Task: estimate the PBEsol (partly with r2SCAN force constants) + T-matrix and Boltzmann transport result for a Sn substitutional on In in IGZO (R3m, rhombohedral) (ordered host, defect charge +1, defect density 1E20/cm³, carrier scattering of phonons omitted, direction-averaged) (remark: the same calculation in r2SCAN missed its lab check on dopants that give free carriers; the real, disordered material conducts heat much less well).
Answer: phonon thermal conductivity at 300 K with the defect's mass mismatch but unchanged force constants 23.2 W/m·K